{"formula": "lone P ad-atom on Al(111)", "xc": "r²SCAN+rVV10", "remark": "this method missed its lab check on barriers", "hopping diffusion barrier in the easiest direction [eV]": 0.379}
{"formula": "a single N adatom on bare WC(0001), ending in W", "xc": "RPBE", "remark": "the same calculation in r2SCAN+rVV10 missed its lab check on barriers", "hopping diffusion barrier in the easiest direction [eV]": 0.982}
{"formula": "single Co adatom on a single pseudomorphic layer of Cu on Rh(111)", "xc": "RPBE", "remark": "not checked against measurements; the added element's arrangement is assumed", "hopping diffusion barrier in the easiest direction [eV]": 0.070, "barrier for exchange with a surface atom [eV]": 0.558}
{"formula": "single Co adatom on Cu(111) with Ni in a quarter of its top layer", "xc": "RPBE", "remark": "not checked against measurements; the added element's arrangement is assumed", "hopping diffusion barrier in the easiest direction [eV]": 0.331}
{"formula": "a single Fe adatom on bare NiSi(010), in the setting Pnma, whose b is the shortest axis", "xc": "RPBE", "remark": "the same calculation in r2SCAN+rVV10 missed its lab check on barriers; probably depends on the cell's size; functionals disagree on its spin; the thin slab distorts; the surface is metastable, as it has a lower form", "hopping diffusion barrier in the easiest direction [eV]": 1.049, "hopping diffusion barrier in the second easiest direction [eV]": 1.748}
{"formula": "lone Si ad-atom on Ru(10-10)", "xc": "PBEsol", "remark": "the same calculation in r2SCAN+rVV10 missed its lab check on barriers", "hopping diffusion barrier in the easiest direction [eV]": 0.591, "hopping diffusion barrier in the second easiest direction [eV]": 1.305}
{"formula": "a single C adatom on bare cubic TaN(100), distorted", "xc": "RPBE", "remark": "the same calculation in r2SCAN+rVV10 missed its lab check on barriers; the adatom is metastable, as it's lower once it enters or rearranges the surface; it may sink or react before it hops; a soft, vacancy-free slab, unlike the real crystal", "hopping diffusion barrier in the easiest direction [eV]": 2.299, "hopping diffusion barrier in the second easiest direction [eV]": 2.306}
{"formula": "isolated Mo adatom on Pt(111) covered with 0.25 ML of S", "xc": "r²SCAN+rVV10", "remark": "not checked against measurements; a lower route may have been missed; the adatom is metastable, as it's lower once it enters or rearranges the surface; it has partly or wholly broken a bond of the surface; the program warned about an electronic state; the added element's arrangement is assumed", "hopping diffusion barrier in the easiest direction [eV]": 0.584}
{"formula": "isolated Pd_ad on pseudomorphic Pd_2ML/W(110)", "xc": "r²SCAN+rVV10", "remark": "not checked against measurements; the added element's arrangement is assumed", "hopping diffusion barrier in the easiest direction [eV]": 0.470, "barrier for exchange with a surface atom [eV]": 0.907}
{"formula": "a single Ga adatom on Au(111)", "xc": "PBEsol", "remark": "the same calculation in r2SCAN+rVV10 missed its lab check on barriers", "hopping diffusion barrier in the easiest direction [eV]": 0.098, "barrier for exchange with a surface atom [eV]": 0.522}
{"formula": "lone Ag adatom on an octahedrally coordinated (1T) SnS2 monolayer", "xc": "rev-vdW-DF2", "remark": "the same calculation in r2SCAN+rVV10 missed its lab check on barriers", "hopping diffusion barrier in the easiest direction [eV]": 0.279}
{"formula": "lone In ad-atom on Ir(111)", "xc": "PBEsol", "remark": "the same calculation in r2SCAN+rVV10 missed its lab check on barriers", "hopping diffusion barrier in the easiest direction [eV]": 0.064}
{"formula": "Si_1 on clean GaAs(110)", "xc": "rev-vdW-DF2", "remark": "the same calculation in r2SCAN+rVV10 missed its lab check on barriers; the adatom is metastable, as it's lower once it enters or rearranges the surface", "hopping diffusion barrier in the easiest direction [eV]": 0.478, "hopping diffusion barrier in the second easiest direction [eV]": 0.906}